Simulation summary

| Crystal | Symmetry | Theory | Remark | Result |
|---|---|---|---|---|
| Na3LiSr2O4 | No. 8 | mTASK | doubtful | directional harmonic mean hole mass ⟨1/mh*⟩⁻¹ 2.967 m_0 |
| NaZnP | No. 187 | DFT-r2SCAN | - | directional harmonic mean hole mass ⟨1/mh*⟩⁻¹ 0.275 m_0 |
| LiTiRuSb | No. 216 | AM05 | - | directional harmonic mean hole mass ⟨1/mh*⟩⁻¹ 0.780 m_0 |
| CaAlNO | No. 26 | r2SCAN+D3(BJ)-ATM | - | directional harmonic mean hole mass ⟨1/mh*⟩⁻¹ 1.211 m_0 |
| Si2STe3 | No. 8 | rVV10 | doubtful: the gap is so narrow that the bands may be inverted | directional harmonic mean hole mass ⟨1/mh*⟩⁻¹ 1.233 m_0 |
| MgHgS2 | R-3m | DFT (LDA) | - | directional harmonic mean hole mass ⟨1/mh*⟩⁻¹ 0.720 m_0; elastic tensor component C11 64.21 GPa; elastic tensor component C12 39.69 GPa; elastic tensor component C13 44.53 GPa; elastic tensor component C33 246.7 GPa |
| HgZn4STe4 | No. 82 | DFT-PBEsol | - | directional harmonic mean hole mass ⟨1/mh*⟩⁻¹ 0.177 m_0; G_VRH 23.22 GPa; Hill Young's modulus EH 60.72 GPa; elastic tensor component C11 78.30 GPa; elastic tensor component C12 36.52 GPa |
| MgHf2O5 | No. 63 | TM | doubtful | directional harmonic mean hole mass ⟨1/mh*⟩⁻¹ 1.028 m_0 |
| CdCoSnSe4 | No. 82 | DFT-r2SCAN | not the ground state | directional harmonic mean hole mass ⟨1/mh*⟩⁻¹ 0.334 m_0; maximum local spin moment 2.407 Bohr magnetons |
| CuAlBr4 | No. 82 | DFT-r2SCAN | doubtful | directional harmonic mean hole mass ⟨1/mh*⟩⁻¹ 4.042 m_0 |
| AgCuGa2S2Te2 | No. 5 | DFT-PBEsol | - | directional harmonic mean hole mass ⟨1/mh*⟩⁻¹ 0.130 m_0; G_VRH 23.09 GPa; Hill Young's modulus EH 61.67 GPa; Poisson's ratio (Voigt–Reuss–Hill average) 0.335; polycrystalline P-wave velocity 4.100 km/s |
| LaLuCu2O4 | No. 164 | AM05 | doubtful | directional harmonic mean hole mass ⟨1/mh*⟩⁻¹ 2.316 m_0 |